When the reaction Mo(NH3)Br4* → Mo(HBr)(NH2)Br3* on Mo/N-terminated β-Mo2N(001) is calculated with harmonic transition-state theory on r2SCAN+rVV10//rev-vdW-DF2 (remark: the same calculation in rev-vdW-DF2 missed its lab check on barriers; may include the slab's own magnetism), the log10 kf(200 °C) in s⁻¹ is -3.1, the log10 kf(300 °C) in s⁻¹ is -0.5, the log10 kf(400 °C) in s⁻¹ is 1.4 and the log10(k_rev/s⁻¹) at 300 °C is 10.1.
We ran harmonic transition-state theory on optB88-vdW//rev-vdW-DF2 on the step Zn(C2H5)(ad) + H(ad) → C2H6(ad) + Zn(ad) on the Co (0001) facet (remark: the same calculation in rev-vdW-DF2 missed its lab check on barriers) and found that its log10 of the forward rate coefficient in s⁻¹ per surface site at 200 °C, for unit coverages of the reactants is -3.0, its log10 of the forward rate coefficient in s⁻¹ per surface site at 300 °C, for unit coverages of the reactants is -0.2, its log10 of the forward rate coefficient in s⁻¹ per surface site at 400 °C, for unit coverages of the reactants is 1.8 and its log10 of the reverse reaction rate per site in s⁻¹ at unit coverages and 300 °C is -1.4.
When the reaction Rh(acac)3* → Rh(CH3C(O)CHC(CH2)O)(acac)2* + H* on Rh(111) precovered with 5.1 O per nm² (1.57 nm² cell, acac: acetylacetonate) is calculated with harmonic transition-state theory on RPBE//rev-vdW-DF2 (remark: may be too fast, as any rise to the separated fragments isn't counted; the reactant is unbound in this method, so this means little), the log10 kf(200 °C) in s⁻¹ is 9.2, the log10 kf(300 °C) in s⁻¹ is 9.8 and the log10 kf(400 °C) in s⁻¹ is 10.3.
When SiCl(CH3)3* → SiCl(CH3)2* + CH3* on Ru(0001) is calculated with harmonic transition-state theory on optB88-vdW//rev-vdW-DF2 (remark: the same calculation in rev-vdW-DF2 missed its lab check on barriers; only an estimate, as no saddle converged; further bonds break past the saddle), the log10 kf(200 °C) in s⁻¹ is 0.4, the log10 kf(300 °C) in s⁻¹ is 2.2, the log10 kf(400 °C) in s⁻¹ is 3.5, the log10 of the reverse reaction rate per site in s⁻¹ at unit coverages and 300 °C is -5.2 and the log10 of the reaction probability per gas-surface collision at 300 °C is -7.2.
We ran harmonic transition-state theory on r2SCAN+rVV10//rev-vdW-DF2 on CH3NHC(ads) → CH3NC(ads) + H(ads) on the Ni(111) surface (remark: the same calculation in rev-vdW-DF2 missed its lab check on barriers) and found that its log10 kf(200 °C) in s⁻¹ is 1.0, its log10 kf(300 °C) in s⁻¹ is 3.0, its log10 kf(400 °C) in s⁻¹ is 4.4 and its log10 of the reverse reaction rate per site in s⁻¹ at unit coverages and 300 °C is 1.6.
When the reaction MoH2Cp2* → MoH2(cyclo[CCHCHCHCH])(Cp)* + H* on Mo(110) precovered with 1.7 (Cp) per nm² (slab area 1.75 × 10⁻¹⁴ cm² per cell) is calculated with harmonic transition-state theory on r2SCAN+rVV10//rev-vdW-DF2 (remark: the same calculation in rev-vdW-DF2 missed its lab check on clean surfaces' barriers; may be too fast, as any rise to the separated fragments isn't counted), the log10 kf(200 °C) in s⁻¹ is 3.7, the log10 kf(300 °C) in s⁻¹ is 5.3, the log10 kf(400 °C) in s⁻¹ is 6.5 and the log10 of the unblocked reaction probability per gas-surface encounter at 300 °C (no blocking by the layer) is 0.0.
When the reaction Ni(CH3C(O)CHC(CH2)O)* → Ni* + CH3C(O)CHC(CH2)O* on Ni/Si-terminated NiSi(111) is calculated with harmonic transition-state theory on optB88-vdW//rev-vdW-DF2 (remark: the same calculation in rev-vdW-DF2 missed its lab check on barriers), the log10 kf(200 °C) in s⁻¹ is 4.7, the log10 kf(300 °C) in s⁻¹ is 6.1, the log10 kf(400 °C) in s⁻¹ is 7.1 and the log10 of the reverse reaction rate per site in s⁻¹ at unit coverages and 300 °C is 2.9.
When the TiSi2(131) surface step SiF3I(ad) → SiF3(ad) + I(ad) (Strukturbericht C54, Si/Ti-terminated, cell edges a < b < c) is calculated with harmonic transition-state theory on optB88-vdW//rev-vdW-DF2 (remark: the same calculation in rev-vdW-DF2 missed its lab check on barriers), the log10 kf(200 °C) in s⁻¹ is 11.7, the log10 kf(300 °C) in s⁻¹ is 11.9, the log10 kf(400 °C) in s⁻¹ is 12.0, the log10 of the reverse reaction rate per site in s⁻¹ at unit coverages and 300 °C is -3.9 and the log10 of the reaction probability per gas-surface collision at 300 °C is 0.0.
When the reaction cyclo[CH2CHCHCHCHCHCHCH]* → cyclo[CCHCH2CHCHCHCHCH]* + H* on Al-terminated θ-CuAl2(001) is calculated with harmonic transition-state theory on r2SCAN+rVV10//rev-vdW-DF2 (remark: the same calculation in rev-vdW-DF2 missed its lab check on barriers; the surface itself rearranges), the log10 kf(200 °C) in s⁻¹ is -2.4, the log10 kf(300 °C) in s⁻¹ is 0.3, the log10 kf(400 °C) in s⁻¹ is 2.2 and the log10 of the reverse reaction rate per site in s⁻¹ at unit coverages and 300 °C is 3.6.
When Al(C2H5)3* → Al(C2H5)2* + C2H5* on the Al/Sc-terminated Al3Sc(111) surface with 16.4 preadsorbed Al atoms/nm² (slab area 1.16 × 10⁻¹⁴ cm² per cell) is calculated with harmonic transition-state theory on rev-vdW-DF2 (remark: this method missed its lab check on clean surfaces' barriers; the surface itself rearranges; an adsorbed state may be short-lived; may be too fast, as any rise to the separated fragments isn't counted), the log10 kf(200 °C) in s⁻¹ is 10.0, the log10 kf(300 °C) in s⁻¹ is 10.5 and the log10 kf(400 °C) in s⁻¹ is 10.9.
We ran harmonic transition-state theory on optB88-vdW//rev-vdW-DF2 on the reaction IrO(MeCp)* → Ir(MeCp)* + O* on Ir(111) (remark: the same calculation in rev-vdW-DF2 missed its lab check on barriers) and found that its log10 kf(200 °C) in s⁻¹ is 9.2, its log10 kf(300 °C) in s⁻¹ is 10.1, its log10 kf(400 °C) in s⁻¹ is 10.7 and its log10 of the reverse reaction rate per site in s⁻¹ at unit coverages and 300 °C is 6.0.
When decomposition of surface-bound NH2 to NH* and H* on Ru/Si-terminated CsCl-type RuSi (110) is calculated with harmonic transition-state theory on r2SCAN+rVV10//rev-vdW-DF2 (remark: the same calculation in rev-vdW-DF2 missed its lab check on barriers), the log10 kf(200 °C) in s⁻¹ is 4.2, the log10 kf(300 °C) in s⁻¹ is 5.8, the log10 kf(400 °C) in s⁻¹ is 6.9 and the log10 of the reverse reaction rate per site in s⁻¹ at unit coverages and 300 °C is 3.8.